compound  space group  method  mean nearest-neighbour (NN) distance of selenium for a coordination number of 6 [angstrom]
NaAgSc2TeSe3  Pmmm  r²SCAN  2.833
Pb₃CdSn₂Te₃Se₃  Amm2  GGA-PBEsol  3.057